{"formula": "Rh3Se8", "sg": "R-3", "xc": "r2SCAN with the coupling to phonons", "r2SCAN electronic specific heat coefficient γ, including any spin-orbit correction [mJ/(mol K²)]": 8.79}
{"formula": "Cu3InO6", "sg": "Cmmm", "xc": "r2SCAN+U", "cell volume per atom [A^3/atom]": 10.4}
{"formula": "La2Tc2U (11-1) surface", "sg": "C2/c", "xc": "r2SCAN+rVV10", "E_surf [J m⁻²]": 1.27}
{"formula": "B1 lanthanum arsenide", "experiment": "cohesive energy = 1039 kJ/mol (heats of formation)", "xc": "r2SCAN+rVV10", "D_calc [g/cm³]": 6.03, "E_hull (compound itself excluded from the hull) [meV atom⁻¹]": -270, "cohesive energy per atom [eV/atom]": 5.48, "DOS at the Fermi level [per eV per atom]": 0.02}
{"formula": "Hf2O7Sr3", "sg": "Ccce", "xc": "r2SCAN meta-GGA", "r2SCAN electronic dielectric constant": 3.89}
{"formula": "AgInTe4Zn2", "sg": "I-42m", "xc": "a symmetry test for polarity (on r2SCAN+rVV10's structure)", "intrinsic coercive field [MV/cm]": 0}
{"formula": "HfLi2N2", "sg": "P-3m1", "xc": "HSE06 hybrid DFT", "net magnetization [Bohr magnetons per atom]": 0.00}
{"formula": "AlHfPt", "sg": "P-62m", "xc": "Ziman's formula (on r2SCAN's electron-phonon coupling, with PBEsol's spin-orbit correction)", "temperature coefficient of the phonon-limited resistivity at 300 K [% per K]": 0.355}